First-principles data

According to HISS, tetragonal NbAs (P4/nmm) has a lowest optical phonon at the zone centre (negative if imaginary) of 112.5 cm⁻¹.

According to HSE, tetragonal ZnBeTe2 (P-4m2) (uniaxial strain ∥ [110]: +1.6%) has a calculated smallest direct gap of 2.784 eV.

At the HSE12s+SOC level, tetragonal Ru2LaAsP (I4mm) shows a density of states within about 0.2 eV of the Fermi level of 0.391 states/eV per atom.

At the HSE03 level, cubic Al2NiMo (Fm-3m) ((001) biaxial strain, ε = +1%) (remark: doubtful) shows an energy relative to the unstrained cell of 2.019 meV/atom.